{"formula": "aqueous Si(OSiH3)(NH2)2-NHSiH3 + HF reaction (Si–N cleavage, silicon oxynitride cluster model)", "case": "3 further explicit waters, etchant at 1 mol/L, associative path", "xc": "PBE0-D3(BJ)/SMD//B3LYP-D4", "remark": "this method missed its lab check; probably overstates the barrier, as another protonated group would leave first; ωB97M-V's Si-N barriers are far below those from measured etch rates", "ΔG‡(25 °C, largest rise from reactants or any earlier minimum) [kJ mol⁻¹]": 61.8, "log10 of the reaction rate per bond in 1/s from the Eyring equation at 25 °C with 1 M etchant": 2.0}
{"formula": "wet-etch step in which HF in water breaks the In-As bond of the InAs cluster model In(OH)2(H2O)-AsH2", "case": "3 further explicit waters, etchant at 1 mol/L, an alternative to the lowest path found, a path on which the metal first binds the new group", "xc": "DLPNO-CCSD(T)/CBS//B3LYP-D4 plus ωB97M-V/SMD solvation", "remark": "this method missed its lab check; the metal has fewer neighbors than in many solids, so may react far more easily than its film; the metal may hold too few waters; ωB97M-V's barriers on metals are below measured ones", "ΔG‡(25 °C, largest rise from reactants or any earlier minimum) [kJ mol⁻¹]": 107.6}
{"formula": "Si–Si bond rupture in aqueous medium with H2F3⁻ as the etching species (silicon represented by the cluster Si(SiH3)F2–SiH3)", "case": "3 further explicit waters, etchant at 1 mol/L, associative path", "xc": "ωB97M-V/C-PCM//B3LYP-D4", "remark": "this method missed its lab check; rough, as its top isn't a saddle", "ΔG‡(25 °C, largest rise from reactants or any earlier minimum) [kJ mol⁻¹]": 69.2, "log10 of the reaction rate per bond in 1/s from the Eyring equation at 25 °C with 1 M etchant": 0.7}
{"formula": "Si–O bond cleavage in Si(OSiH3)3-OH (a cluster model of SiO2) by aqueous F⁻ in the presence of NH4⁺", "case": "3 further explicit waters, etchant at 1 mol/L, its parts already together, associative path", "xc": "r2SCAN-D4/SMD//B3LYP-D4", "remark": "this method missed its lab check", "ΔG‡(25 °C, largest rise from reactants or any earlier minimum) [kJ mol⁻¹]": 66.1, "lg(k/s⁻¹) per bond from Eyring theory at 25 °C and c(preassociated etchant) = 1 mol/L": 1.2}